Compound	Case	Functional	Remark	Local s spin magnetization inside the PAW sphere [electrons]	p-projected spin density integrated over the atomic PAW sphere [electrons]	l = 2 spin population in the atom's PAW augmentation sphere [electrons]
low-density amorphous structure of InGaZnO4 at 5.53 grams per cubic centimetre	Zn atom (neighbours O at 1.93, 1.95, 1.97 and 2.01 Å; nearest metal In at 3.11 Å; 2.96 Å from the defect) at interstitial H (charge 0; as H on metal; nearest metals In at 2.1 Å, In at 2.7 Å, In at 2.8 Å, Zn at 3.0 Å and In at 3.4 Å)	DFT-r2SCAN	a learned potential made the glass; this form is never the stable one in HSE06	-0.002	-0.002	0.003